Calculated properties

LAK predicts that Ga<sub>3</sub>N<sub>2</sub>Sb (R3) (remark: doubtful: it includes the strain energy of another functional's geometry) has a formation energy per atom of -0.09 eV/atom.
HSE06+D3(BJ) gives C<sub>5</sub>H<sub>4</sub>N<sub>2</sub>O<sub>3</sub>Se<sub>2</sub> (P-1) (cell parameters taken from C<sub>5</sub>H<sub>4</sub>N<sub>2</sub>O<sub>3</sub>S<sub>2</sub>) (remark: doubtful) a m<sub>h</sub>* (harmonic average over directions) of 2.615 m_e.
r²SCAN+SOC predicts that AgBiIn<sub>2</sub>Se<sub>2</sub> (I-4m2) has a formation energy per atom of -0.32 eV/atom.
DFT-PBEsol gives BaMgAg5P2 (P4/mmm) (remark: doubtful) a density of electronic states g(E) within roughly 0.2 eV on either side of the Fermi level of 0.288 states/eV per atom.